First-principles data

CsPo (P63/mmc); PBEsol; volume 53.5 Å³/atom
Br5IMoRb2 (I4mm); LDA; density of states within about 0.2 eV of the Fermi level 0.612 states/eV per atom; spin polarisation near the Fermi level 100 %; largest spin moment on one atom 1.610 μB
GeNiZr (Pnma), -1% uniaxial strain along [010]; PBEsol; calculated band gap 0.00 eV
Fe-langasite Fe3O14SbSi2Sr3, spins parallel; PBEsol+SOC; net magnetic moment 0.65 μB/atom
Co4Al3Ge (P4/mmm), at 10 GPa; HSEsol; volume 10.6 Å³/atom
Cd2InLiSe4 (I-42m); HSE06; calculated band gap 2.10 eV
Ga2O6SnZn (R3), +3% uniaxial strain along [11-20]; LMBJ; calculated smallest direct gap 3.798 eV
HgPb3S3Se (R3m); PBEsol; formation energy -0.41 eV/atom
Ba2CdZn (Imm2); LDA (remark: doubtful: it relaxed to a cell whose proportions differ from the given one's by over 8%); density of states within about 0.2 eV of the Fermi level 0.779 states/eV per atom; mean Fermi velocity 4.044 10⁵ m/s
Bi2OSr5Te (P4/mmm), on the lattice of Sr5Bi2OSe; r²SCAN; elastic constant C33 91.99 GPa; elastic constant C44 18.98 GPa; Poisson's ratio (Hill average) 0.255; longitudinal speed of sound in a polycrystal 3.779 km/s; transverse speed of sound in a polycrystal 2.169 km/s; elastic Debye temperature 225.3 K
GeO8SiTi2 (I-4); SevenNet-0 (machine-learned potential) (remark: without LO-TO splitting); highest zone-center phonon frequency 834 cm-1
CrMn3Ni2 (Amm2), +2.4% biaxial strain in the (001) plane, other dimensions held; PBEsol; density of states within about 0.2 eV of the Fermi level 1.433 states/eV per atom; energy relative to the unstrained cell 22.40 meV/atom; mean in-plane stress, positive in tension 13.57 GPa